DFT results

An O atom (bonded to 3 In; 4.00 Å from the defect) at interstitial H (charge -1; as a hydroxyl; nearest metals In at 2.4 Å, In at 2.5 Å, In at 2.5 Å, In at 2.9 Å and Ga at 3.2 Å) in amorphous In-Ga mixed oxide with a molar In-to-Ga ratio of 2:1 was studied in DFT-r2SCAN (remark: not checked against measurements; a learned potential made the glass; it may ionize in a larger cell; metals trap two of the electrons, and in HSE06 such forms are almost never as stable as charge +1; includes a lasting rearrangement of the glass; without the cell's charged background, about 0.2 eV higher per unit of positive charge; with the core hole its sign may differ), where its initial-state contribution to the O 1s binding energy shift from the average over O atoms in the defect-free film equals -0.36 eV and its defect-induced initial-state shift in the O 1s binding energy of the same atom equals 0.34 eV.
The band of the torsion of CH3 bonded to C (mixed with the rock of CH3 bonded to C; one mode per cell) at the reacting site after the step Ru(dmbd)(CO)3 → Ru(dmbd)(CO)2* + CO* (dmbd = 2,3-dimethylbutadiene) on clean (111) surface of aluminum (simulation cell of 1.1 nm²) was studied in r2SCAN+rVV10 (remark: not checked against measurements; the product may have lower forms), where its absolute IR intensity A per cell (E-field perpendicular to the surface) equals 0.3 km/mol.
Within HSE06 on r2SCAN geometries, an O atom (bonded to 1 In and 2 Ga; to 2 In and 2 Ga without the defect; 2.13 Å from the defect) at an O vacancy holding one H (charge +1; as H on metal; the missing O was bonded to 1 In and 2 Ga; nearest metals Ga at 1.9 Å, In at 2.2 Å, Ga at 2.3 Å, Ga at 3.1 Å and Ga at 3.7 Å) in amorphous In-Ga mixed oxide with a molar In-to-Ga ratio of 1:2 (remark: such values missed their lab check; a learned potential made the glass) is found to have a C_Q(¹⁷O) of 6.69 MHz.
Within B3LYP-D4/C-PCM, the third intermediate in the aqueous cleavage of the Si-Si bond of SiF3-SiF3 (a cluster model of silicon) by water (3 further explicit waters, in pure water, associative path; at this point: with the bond broken and a new group on the center) is found to have a distance between the central Si and the leaving Si of 4.527 Å, a silicon–oxygen distance in the new bond of 1.583 Å and an angle θ between the newly formed bond and the bond to the leaving group (LG) of 84 °.
Within DFT-PBEsol, W5Si3 (I4/mcm) (W5Si3-type structure, in shear on (110) along [001], other stresses relaxed) (remark: not checked against measurements) is found to have a critical engineering shear strain at the stress peak of 24.5 %.
Within HSE06 ΔSCF, an O atom (bonded to 3 Al at 1.75 to 1.99 Å; 1.8 Å into the amorphous Al2O3 from the interface) in a stack of all-amorphous HfO2-on-Al2O3 stack (remark: atoms' shifts narrowly missed their lab check; one small model of the interface) is found to have a ΔE_B(O 1s) referenced to the average line position inside the a-Al2O3 layer of 0.17 eV.
Within r2SCAN+rVV10//rev-vdW-DF2, BH2OC(CF3)(CHC(CF3)(O))(ads) on Rh(100) (remark: the same calculation in rev-vdW-DF2 missed its lab check; a lower, chelated state may have been missed; some starts fell apart, so it may be short-lived) is found to have an adsorption energy ΔE_ads (exothermic negative) of -3.31 eV and an E_form relative to BH3, H2O, CH4, HF and H2 gases of 5.68 eV.
The boron-aluminum pair (B_N–Al_B) in hexagonal BN (lattice parameters fixed at measured values, defect charge +1, total spin 1/2, approximate point group Cs) was studied in DD-PBE0 on HSE06 geometries, where its net spin magnetization summed over all Al sites equals 0.13 electrons, its net spin magnetization summed over all B sites equals 0.58 electrons and its net spin magnetization summed over all N sites equals 0.29 electrons.
Within RPBE, diffusion of the interstitial B along the (110) twin boundary in MnP-type NiSi (remark: not checked against measurements; the defect's lowest form includes an antisite, and might come apart; some host atoms leave their sites in the lowest form) is found to have a diffusion barrier along [001] of 0.50 eV, a diffusion barrier along [1-10] of 0.50 eV, a minimum migration barrier over directions, relative to the bulk value of -0.28 eV and a migration barrier in the easiest direction minus the bulk's, plus the segregation energy of -0.70 eV.
The nitrogen-germanium pair (N_C–Ge_C) in C (Fd-3m, cubic) (most stable geometry for each charge state) was studied in DFT-HSE06, where its E(0/−1) - E_VBM equals 4.35 eV, its d(E_T − E_V)/dp, 0/-1 level equals 4 meV/GPa and its d[E_C − ε(0/-1)]/dP equals 2 meV/GPa.
Within DFT-HSE06, the tin-tin pair (Sn_Hf–Sn_Hf) in baddeleyite-type HfO2 (most stable geometry for each charge state) (remark: its two charges lie on unlike sites or axes; not checked against measurements) is found to have a defect level E(0/-2) − E_v, hydrostatic strain with ΔV/V₀ = -1.5% of 4.617 eV, a defect level E(0/-2) − E_v, hydrostatic strain with ΔV/V₀ = +1.5% of 4.304 eV, a CTL (0/-2) referenced to the valence band edge, -2% in-plane biaxial strain on (001) of 4.787 eV, a CTL (0/-2) referenced to the valence band edge, +2% in-plane biaxial strain on (001) of 4.146 eV, an ε(0/-2) − E_VBM under [100] uniaxial stress at -1% strain of 4.542 eV and an ε(0/-2) − E_VBM under [100] uniaxial stress at +1% strain of 4.361 eV.
An ordered monolayer of the carboxylic acid C3H6O2 (R-COOH → RCOO* + H*, R = ethyl, H* on a surface anion) on unfunctionalized GaN(10-10) (4.06 molecules/nm², 2 per cell) was studied in optB88-vdW on rev-vdW-DF2 geometries (remark: not checked against measurements), where its ΔE_rxn per molecule (vs uncoated surface + gas, negative if favourable) equals -3.43 eV.